Compound  Symmetry  Case  Functional  Remark  Result
ScHfCoZn  No. 99  -  HSE06  -  DOS within ~0.2 eV of EF 0.411 states/eV per atom; spin polarization ratio near the Fermi energy 9.08 %; maximum local spin moment 1.732 Bohr magnetons
WAlO₄  No. 164  -  SOGGA11  -  E_form -1.9 eV atom⁻¹
Nb₂VSi₂  No. 127  (101) surface, thickness t = 12.4 Å  HSE06  -  theoretical Eg 0.0 eV
VNi2Al  P4/mmm  (110) surface, 9.3 Å film  HSE06  doubtful: the cells may be in different spin or electronic states, so their differences needn't come from the stated change  DOS within ~0.2 eV of EF 0.584 states/eV per atom